Formula; System; Method; Remark; Result
amorphous HfO2 surface bearing 6.7 OH groups per nm²; "reaction [C2H5O]* + Hf(NMe2)4 → NMe2* + [C2H5O]Hf(NMe2)3 (Hf(NMe2)4 = tetrakis(dimethylamido)hafnium) at a full inhibitor layer of ethanol (bound by EtOH + OH* → C2H5O* + H2O; 5.9 per nm²), cell footprint 1.19 nm²"; HSE06-D3(BJ)//r2SCAN+rVV10; "not checked against measurements; one patch of a glass that a learned potential made"; "ΔE, separated reactants → adsorbed products -0.35 eV; reaction energy to the fully separated products, referenced to the separated reactants 0.39 eV"
amorphous Al2O3 surface bearing 7.2 OH groups per nm²; reaction TiCl4 → TiCl3* + Cl*, cell footprint 1.11 nm²; ωB97M-V//r2SCAN+rVV10; "not checked against measurements; one patch of a glass that a learned potential made; other bonds change too; the slab has a lower form"; ΔE, separated reactants → adsorbed products -1.46 eV
SiH* dissociation into H* and Si* on CO-covered Rh(111) (CO coverage 7.9 nm⁻²); 1.01 nm² of surface per periodic cell; rev-vdW-DF2; not checked against measurements; reaction energy at infinite separation of the adsorbed species 0.14 eV
clean molybdenum (110) surface; "reaction BuSH → SBu* + H* (by S-H scission; BuSH = butanethiol), cell footprint 1.12 nm²"; optB88-vdW//r2SCAN+rVV10; not checked against measurements; ΔE, separated reactants → adsorbed products -3.40 eV
formation of I* and Si* from SiI* on Si-terminated TiSi2(111) (Strukturbericht C54); -; rev-vdW-DF2; "not checked against measurements; the surface itself rearranges"; reaction energy at infinite separation of the adsorbed species -0.17 eV
the reaction CH3NH2* → CH2NH2* + H* on Si-terminated hexagonal MoSi2(10-11); -; optB88-vdW//rev-vdW-DF2; "not checked against measurements; the surface itself rearranges"; reaction energy at infinite separation of the adsorbed species 0.06 eV
non-crystalline Si3N4 with areal densities of 4.3 fluorine atoms/nm² and 4.3 NH groups/nm²; "etch step (*N)2SiF2 + CH3F(g) → (*N)SiF3 + *N(CH3) (CH3F breaking the Si-N back bond; once the site has reacted with 1 HF), at the Si atom initially bonded to two F (1.58, 1.58 Å) and two N (1.72, 1.74 Å), 1.72 Å bond cleaved, 1.16 nm² surface cell"; r2SCAN+rVV10; "not checked against measurements; its edge-sharing tetrahedra may be unusually reactive; one patch of a glass that a learned potential made; one site of one small amorphous model; the surface is metastable, as it has a lower form"; reaction energy ΔEr (product relative to isolated reactants) -1.08 eV
H2(a) → 2 H(a) over W(110); -; r2SCAN+rVV10//rev-vdW-DF2; not checked against measurements; reaction energy at infinite separation of the adsorbed species -1.21 eV
*HN(CH3)2 → *N(CH3)2 + *H over Ru(0001); -; optB88-vdW//rev-vdW-DF2; not checked against measurements; reaction energy at infinite separation of the adsorbed species -0.13 eV
H atom transfer from adsorbed CH2CCHCHCHCHCHCH to the Al-terminated θ-CuAl2(001) surface, leaving CHCHCHCHCHCHCCH*; -; optB88-vdW//rev-vdW-DF2; not checked against measurements; reaction energy at infinite separation of the adsorbed species 0.25 eV
the reaction Al(N(CH3)2)2(Me-amd)* → Al(N(CH3)2)2* + Me-amd* on Al-terminated RuAl(100); Me-amd: N,N'-dimethylacetamidinate; rev-vdW-DF2; this method puts whole depositions too far uphill; reaction energy at infinite separation of the adsorbed species -0.25 eV
the reaction Mo(NH)F* → Mo(NH)* + F* on Mo/N-terminated β-Mo2N(001); -; r2SCAN+rVV10//rev-vdW-DF2; "this method puts whole depositions too far uphill; the program warned about an electronic state"; reaction energy at infinite separation of the adsorbed species 1.16 eV
reaction Al(N(CH3)2)* → Al* + N(CH3)2* on Al-terminated γ-TiAl(110); -; optB88-vdW//rev-vdW-DF2; this method puts whole depositions too far uphill; reaction energy at infinite separation of the adsorbed species 0.43 eV
dissociation of adsorbed SiH2Cl into SiH2* and Cl* on Si-terminated NiSi2(111); -; RPBE//rev-vdW-DF2; not checked against measurements; reaction energy at infinite separation of the adsorbed species -0.01 eV
alpha-cristobalite SiO2 (101) surface, single silanol coverage 4.9 /nm²; "reaction O-SiH(NMe2)2* + O → O-SiH(NMe2)(NMeCH2)* + OH (hydrogen abstraction by a radical; following O-H* + SiH(NMe2)3 → O-SiH(NMe2)2* + HNMe2; the grafted Si is bonded to one O of the surface), cell cross-section 1.63 nm² parallel to the surface"; HSE06-D3(BJ)//r2SCAN+rVV10; not checked against measurements; "reaction energy with both reactants and products at infinite separation -0.51 eV; energy of reaction from isolated reactants to isolated products, at the best site identified -0.54 eV"
splitting of adsorbed Ta(NH)Cl2 into adsorbed TaNCl2 and one hydrogen adatom on the nitrogen-terminated (10-11) plane of epsilon-phase TaN; -; r2SCAN+rVV10//rev-vdW-DF2; this method puts whole depositions too far uphill; reaction energy at infinite separation of the adsorbed species -0.76 eV